formula	space group	system	functional	mean Fermi velocity ⟨v<sub>F</sub>⟩ [10⁵ m/s]
Cd<sub>2</sub>Bi	P6/mmm, hexagonal	fixed In<sub>2</sub>Bi cell	r2SCAN meta-GGA	8.665